Ta2NbW3 [C2/m], Hf substituting for Ta (site 2 of 3), 1 in 12 / PET-OMat-S (machine-learned potential) / energy of substitution: 0.60 eV
beta-As2Te3 [R-3m, #166], B_{Te} defect (6-fold site), 1 in 21 / rVV10 / energy of substitution: 2.64 eV